Calculations on an Al atom (in C3H7AlO; bonded to O, and to 3 O of the surface) of the adsorbed product of the step O-H* + O-AlMe(OiPr)* → (O)2Al(OiPr)* + CH4 (earlier: AlMe2(OiPr) monomer binds at O-H and loses Me as CH4) on amorphous InGaZnO₄ surface with OH at an areal density of 6.9 nm⁻² (surface concentration Γ = 0.86 nm⁻²) with r²SCAN+rVV10 (remark: one small patch, and a learned potential made the glass; the surface is metastable, as it has a lower form; the product may have lower forms) yield a bond distance R(Al–O) of 1.81 angstrom, a shortest Al–O bond length to the surface of 1.75 angstrom, a longest Al–O bond length to the surface of 1.79 angstrom and a perpendicular height above the outermost heavy atom of the adsorbate-free substrate of -0.5 angstrom.